DFT results

NaSbO3/LaAlO3 on NdGaO3(001) was studied in a dielectric-dependent hybrid with spin–orbit coupling, where its hole barrier from the first layer into the second equals -0.915 eV, its computed first layer's gap equals 3.60 eV and its computed second layer's gap equals 5.44 eV.
a zinc telluride (110)/neodymium diselenide (100) stack, coincidence cell 2 was studied in r²SCAN+rVV10 with HSE06 band edges (remark: 4f levels left out), where its valence offset (film less substrate) equals 0.311 eV and its conduction offset (film less substrate) equals 1.90 eV.